DFT results

Calculations on Cs2ZrW3O12 in C2 with r²SCAN yield an E above hull of 0.0 meV per atom, a cohesive energy per atom of 6.25 eV atom⁻¹, a density ρ of 6.32 g/cm³ and a formation energy with SOC of -2.628 eV atom⁻¹. Calculations on Sn$_{3}$Pb$_{2}$CaSe$_{6}$ in C2/m with r²SCAN+rVV10 yield an E above hull of 43 meV per atom, a cohesive energy per atom of 3.73 eV atom⁻¹, a density ρ of 6.44 g/cm³ and a formation energy with SOC of -0.770 eV atom⁻¹.